## gas-phase dissociative ionization e⁻ + InMeBr → InMe⁺ + Br + 2 e⁻
CCSD(T)//ωB97X-D3(BJ) results
remark: not checked against measurements
0 K thermochemical limit for the reaction: 9.59 eV

## reaction N2F4(g) → 2 NF2(g), parent molecule: tetrafluorohydrazine
ωB97M-V//ωB97X-D3(BJ) results
remark: not checked against measurements
bond dissociation energy at 0 K: 0.82 eV